Simulation summary

| crystal | case | theory | remark | Mo 3d5/2 BE (vs. EF, one-point calibration to experiment) [eV] | Mo 3d5/2 CLS relative to the substrate component [eV] |
|---|---|---|---|---|---|
| Mo(110)-(2×1) with 0.5 ML of O in threefold hollow sites | surface Mo atom (bonded to 2 O and 10 Mo, and to O of the adsorbate; 1.1 Å below the adsorbate-free surface's top heavy atom; Mo-O 2.03 to 2.09 Å, Mo-Mo 2.67 to 3.15 Å, Mo-adsorbate O 2.27 Å) beside intact adsorbed hexafluoroacetylacetone (enol), areal coverage of 0.89 per square nanometer | PBEsol ΔSCF on r2SCAN+rVV10 geometries | its lab check passed, but had no case like this; at best metastable, as a reacted form is lower | 228.29 | 0.40 |